Simulation summary

DFT (r2SCAN) run on monoclinic Fe-Pt-Pd compound Fe₄Pt₃Pd₂ [No. 12] finished: cell length a = 8.437 Å, lattice parameter b = 3.888 Å, lattice parameter c = 7.992 Å, ρ_calc = 13.42 g/cc, mean nearest-neighbour distance = 2.603 Å, lattice angle β of the conventional cell = 105.4 deg
optPBE-vdW run on monoclinic Fe₃Co₂Ni₃B₄ (iron cobalt nickel boride) [No. 8] finished: magnetic moment = 0.61 Bohr magnetons per atom
DFT (r2SCAN) run on Ti2Ta2Ru3Cu [R3m] finished: density of states N(E) averaged over approximately E_F ± 0.2 eV = 0.541 states/eV per atom
r2SCAN+rVV10 run on double perovskite Ca₂FeOsO₆(010), t_film = 8.3 Å (remark: doubtful: it includes the strain energy of another functional's geometry) finished: surface energy = 1.68 J/m2
HISS+SOC run on orthorhombic Cd₃STe₂(010) [No. 44], t_film = 13.3 Å finished: VBM depth below vacuum = 5.98 eV
PET-OMat-S (machine-learned potential) run on orthorhombic BeCdSe₂ (beryllium cadmium selenide) [No. 33], substitutional I impurity at the Se site (I_Se) (site 1 of 2), 1/16 substitution finished: ΔE_sub = 1.37 eV
DFT (r2SCAN) run on layered perovskite Sr2RuO4 [I4/mmm], Na substituting for Sr, 1 in 10 finished: cell length a = 3.831 Å, lattice parameter c = 12.79 Å, average distance from the dopant site to its 9 nearest neighbors = 2.716 Å, volumetric strain based on volume per atom = -1.025 %
DFT (PBEsol) run on cubic Mg-Ti-Ir-Ga compound MgTiIrGa [No. 216] finished: conduction-band effective mass = 0.89 m0
GAM run on rhombohedral Mg₂Cd₂SeTe₃ [No. 160], substitutional In impurity at the Cd site (In_Cd) (next to 4 Te), 1/8 substitution (remark: doubtful: it includes the strain energy of another functional's geometry) finished: ΔE_sub = 0.82 eV
DFT (PBEsol) run on monoclinic Zr-Rh-Ni compound Zr₂RhNi₆ [No. 12] finished: formation energy = -0.44 eV atom⁻¹
DFT (r2SCAN) run on MnSn4Te2Se3 [Cm] (remark: doubtful: the gap is so narrow that the bands may be inverted) finished: conduction-band effective mass = 0.24 m0
vdW-DF3-opt1 run on Ti3CuGa3 [C2/m], neutral Ti-on-Ga antisite (next to 1 Cu, 3 Ga and 7 Ti), 42-atom cell finished: density of states N(E) averaged over approximately E_F ± 0.4 eV = 0.784 states/eV per atom
hybrid DFT (HSE06) run on NbW3 [Immm] finished: volume = 16.2 Å³/atom
rVV10 run on monoclinic Ta₃W₃S₆SbTe₅ [No. 8], widely separated impurity pair finished: density of states N(E) averaged over approximately E_F ± 0.4 eV = 0.540 states/eV per atom
DFT (PBEsol) run on Rh2Ga5 [C2/c], (001) surface, 7.1 Å film finished: surface energy = 1.07 J/m2
DFT (PBEsol) run on monoclinic Pd-Cu compound Pd₇Cu₂ [No. 12] finished: volume = 13.9 Å³/atom